Simulation summary

Crystal & Case & Theory & Remark & BE(Ru 3d5/2) relative to the Fermi edge with single-line experimental calibration [eV] & Ru 3d5/2 binding energy shift relative to the substrate peak [eV] & Initial-state component of the Ru 3d5/2 binding energy shift with respect to the substrate line [eV] & Final-state (screening) contribution to the Ru 3d5/2 binding energy shift from the substrate line [eV] \\
\hline
bare Ru(0001) & surface Ru atom (bonded to 9 Ru, and to Ru of the adsorbate; level with the adsorbate-free surface's top heavy atom; one of 2 alike) beside reacted (benzene)(1,3-cyclohexadiene)ruthenium (split into C12H13Ru (on Ru) and H (on Ru)), coverage 0.99 per nm² & r²SCAN ΔSCF on r²SCAN+rVV10 geometries & its lab check passed, but had no case like this; other products may be lower & 279.64 & -0.36 & -0.28 & -0.08 \\